Simulation summary

Task: estimate the RPBE ΔSCF on r²SCAN+rVV10 geometries result for a surface Pt atom (bonded to 9 Pt, and to Cl of the adsorbate; level with the adsorbate-free surface's top heavy atom; one of 3 alike) beside reacted HCl (split into Cl (on Pt) and H (on Pt)) on bare Pt(111) surface (at a coverage of 0.94/nm²) (remark: other products may be lower).
Answer: Pt 4f7/2 core-level binding energy (CLBE, Fermi-level reference, aligned to one measured peak) 70.95 eV and binding energy offset of the platinum 4f7/2 photoemission peak from the substrate's own peak -0.12 eV